Computed values

Q: What does SOGGA give for CaAuSi2 [P63/mmc]?
A: The ΔEf is -0.36 eV per atom.

Q: What does rVV10 give for InGaAt6 [C2, monoclinic]?
A: The wavenumber of the lowest-lying optical phonon at the Brillouin zone centre (negative if imaginary) is 23.83 1/cm.

Task: estimate the r²SCAN+D3(BJ)-ATM result for Sn2OFBr [Cmme, orthorhombic] (sheared by +1.8% between the [010] and [001] axes) (remark: without LO-TO splitting).
Answer: top zone-centre optical mode 430 1/cm

Task: estimate the AM05 result for Ga3SnCN3 [Pm, monoclinic].
Answer: directionally averaged hole effective mass (harmonic mean) 0.359 m_e

Task: estimate the PBEsol result for Co4Ni6CuAg [I4/mmm, tetragonal].
Answer: density of states within about 0.4 eV of the Fermi energy 1.038 states/eV per atom, spin polarization ratio near the Fermi energy -63.40 %, G_VRH 97.61 GPa, Young's modulus (Voigt–Reuss–Hill average) 253.7 GPa, maximum phonon frequency at Γ (simulation cell) 288.7 1/cm and highest spin moment of any atom 1.727 μ_B

Q: What does MN15-L give for FrOsF6 [R-3m] (remark: doubtful)?
A: The electron effective mass m* is 5.64 m_e.

Q: What does HISS give for KGaGeSeS3 [P1, triclinic]?
A: The maximum phonon frequency at Γ (simulation cell) is 413.6 1/cm and the ΔH_mix relative to KGaGeS4 (I-4) and KGaGeSe4 (I-4) is 3.216 meV per atom.

Q: What does r2SCAN give for Cd2LaZn3 [P6/mmm, hexagonal] (cell parameters taken from Mg2LaZn3)?
A: The calculated bandgap is 0.00 eV.

Task: estimate the PBEsol result for Zn8S6TeSe [Pm, monoclinic].
Answer: wavenumber of the lowest-lying optical phonon at the Brillouin zone centre (negative if imaginary) 55.84 1/cm, mean electronic dielectric constant ε∞ 6.581 and n_avg (long-wavelength limit, mean over directions) 2.565

Q: What does PBEsol give for MgBe2HgTe4 [P-42m, tetragonal]?
A: The volume is 27.4 Å³ per atom.

Task: estimate the rVV10 result for ZrTiSn2S2Se6 [Cm, monoclinic].
Answer: ΔEf -0.81 eV per atom

Q: What does HSE06 give for Cd2GeSiAs4 [I-4, tetragonal] (at 3 GPa)?
A: The calculated minimum direct band gap is 1.209 eV.

Task: estimate the PBEsol result for Ag2InGaO4 [P-3m1, trigonal].
Answer: volume 13.2 Å³ per atom

Task: estimate the HSE06 result for LaIrNi [Imma, orthorhombic].
Answer: volume 17.5 Å³ per atom

Q: What does r2SCAN give for AlLa2Y [P4/mmm, tetragonal] (cell parameters taken from MgLa2Y) (remark: without LO-TO splitting)?
A: The top zone-centre optical mode is 151 1/cm.

Task: estimate the HSE06+D3 result for tetragonal CHN (at 1.5 GPa).
Answer: cell length a 4.108 Å, unit-cell edge length c 4.203 Å, theoretical density 1.265 g/cm3, average nearest-neighbor distance 1.105 Å, shortest C nearest-neighbour distance 1.083 Å and maximum distance from C to its first-shell neighbors 1.149 Å
Experimentally, CHN (phase I (tetragonal, high-temperature), I4mm) at ambient pressure has a = 4.63, c = 4.34 Å (diffraction).

Task: estimate the PET-OMAD-S (machine-learned potential) result for Mg3ZrSc2Pd6 [Immm] (remark: without LO-TO splitting).
Answer: top zone-centre optical mode 277 1/cm

Task: estimate the PET-OMAD-S (machine-learned potential) result for SrRhSb [P63/mmc, hexagonal] (remark: without LO-TO splitting).
Answer: top zone-centre optical mode 230 1/cm

Task: estimate the r2SCAN result for Pd5Al3 [Cmmm].
Answer: ΔEf -0.84 eV per atom

Task: estimate the WC result for InBNAs [R3m, rhombohedral] (sheared by +3% between the [1-100] and [0001] axes).
Answer: density of states within about 0.2 eV of the Fermi energy 0.036 states/eV per atom, E_strain 1.777 meV per atom and shearing stress (τ) 1.251 GPa

Q: What does r2SCAN give for rhombohedral lanthanum gallate [R-3c, rhombohedral] (-3% [0001] uniaxial strain) (remark: without LO-TO splitting)?
A: The top zone-centre optical mode is 731 1/cm.

Task: estimate the HSE06 result for BaZn2AlGe [Fmm2, orthorhombic].
Answer: volume 22.3 Å³ per atom

Q: What does rMS-RPBEl give for CdZnGe2Bi4 [I-4, tetragonal] (-3% equibiaxial strain in (001))?
A: The density of states within about 0.2 eV of the Fermi energy is 0.133 states/eV per atom.

Task: estimate the r2SCAN result for LuSb2O4Cl [P4/mmm, tetragonal] (+1.6% equibiaxial strain in (100)).
Answer: unit-cell edge length c 8.895 Å, theoretical density 6.868 g/cm3, average nearest-neighbor distance 2.318 Å, shortest Sb nearest-neighbour distance 2.141 Å, maximum distance from Sb to its first-shell neighbors 2.168 Å and ε⊥ (normal to the (100) plane) -1.174 %